Simulation summary

According to PBEsol on HSE06 geometries, Sc on Hf's site next to Ti on Hf's site in monoclinic HfO2 (P21/c) (charge 0, spin 1/2, about C1 symmetry, nucleus: Hf with 7 O at 2.05 to 2.23 Å, 2.23 Å from the atom with the most spin) (remark: a lower, rearranged state exists; the isotropic part lacks core polarization) has an isotropic ¹⁷⁷Hf hyperfine coupling a of -11.8 MHz and an axial ¹⁷⁷Hf hyperfine coupling b (A∥ = a + 2b) of -0.30 MHz.